DFT results

We ran r2SCAN+rVV10 on C13H18N2O4 (P-1, #2) and found that its formation enthalpy is -0.3 eV per atom. We ran r²SCAN on AcGaWO6 (actinium gallium tungsten oxide) (P312, #149) and found that its formation enthalpy is -2.7 eV per atom. When PrRh2Ge2 (I4/mmm) is calculated with r²SCAN, the formation enthalpy is -1.0 eV per atom. We ran r2SCAN+rVV10 on C32H32N2 (P-1, #2) and found that its formation enthalpy is 0.0 eV per atom. When Rb3Ru2Br9 (rubidium ruthenium bromide) (P6_3/mmc, #194) is calculated with r2SCAN+rVV10, the formation enthalpy is -1.1 eV per atom. We ran r²SCAN on intermetallic V2Zn (P2_1/m, #11) and found that its formation enthalpy is 0.0 eV per atom. We ran r²SCAN on intermetallic Sc3Ag3Au2 (P-62m, #189) and found that its formation enthalpy is -0.5 eV per atom. When SiCl2 (C2/c, #15) is calculated with r2SCAN+rVV10, the formation enthalpy is -1.2 eV per atom.